Ir6CoGa5 (Immm) by HSE -> density of states within about 0.4 eV of the Fermi level 0.111 states/eV per atom, spin polarisation near the Fermi level 0.95 %, largest spin moment on one atom 2.325 μB
Ba3Ti2InO9 (P-3m1), neutral B interstitial, 30-atom cell by vdW-DF2 -> density of states within about 0.4 eV of the Fermi level 0.093 states/eV per atom, spin polarisation near the Fermi level 13.64 %, net spin moment of the cell 1 μB, largest spin moment on one atom 0.572 μB
Mg3Sc6O (R-3m), neutral Sc monovacancy (VSc) (site 2 of 2), 40-atom cell by v2-sregTM -> density of states within about 0.4 eV of the Fermi level 1.242 states/eV per atom
ZrRh5Si (P4/mmm) by HSE -> density of states within about 0.4 eV of the Fermi level 0.536 states/eV per atom
Sr2Zn2GeSn (P-6m2), Al at the Ge position (AlGe), 1 in 4 by HSE -> density of states within about 0.4 eV of the Fermi level 0.219 states/eV per atom
Mn2FeNi (Cm) by r²SCAN -> density of states within about 0.4 eV of the Fermi level 1.354 states/eV per atom
TaNb14Sb (P4/mmm) by r²SCAN -> density of states within about 0.4 eV of the Fermi level 1.104 states/eV per atom
MoPt2Si3 (Pmc2_1), Cu at the Pt position (CuPt) (10-fold site), 1 in 8 by GGA-PBEsol -> density of states within about 0.4 eV of the Fermi level 0.253 states/eV per atom
elemental chromium (Im-3m), substitutional Be (BeCr), 1 in 32 by r²SCAN -> density of states within about 0.4 eV of the Fermi level 0.631 states/eV per atom
Ti2Ru (I4/mmm), Ta at the Ti position (TaTi), 1 in 18 by DFT-LDA -> density of states within about 0.4 eV of the Fermi level 0.949 states/eV per atom
MnNiN2 (I-42d), Pt at the Ni position (PtNi), 1 in 8 by GGA-PBEsol -> density of states within about 0.4 eV of the Fermi level 0.684 states/eV per atom
Ni10Sn3 (P6_3/m), Sb at the Sn position (SbSn), 1 in 6 by GGA-PBEsol -> density of states within about 0.4 eV of the Fermi level 1.153 states/eV per atom